DFT results

Crystal & Space group & Theory & Result \\
\hline
Zr$_3$Co(001) & Cmcm & r²SCAN & surface formation energy 1.83 J/m2 \\
TiNb$_2$C$_2$ & R$\bar{3}$m & r²SCAN, Reuss's bound at 300 K & r2SCAN-calculated K$_{Reuss}$ at 300 K 228.6 GPa \\
NbWSeS3 & Pm & r²SCAN+D4 & atomic volume 19.6 Å³/atom \\
GaSBr$_7$ & Pc & HSE06 & calculated E$_g$ (direct) 3.16 eV; calculated electronic band gap E$_g$ with SOC included 3.02 eV \\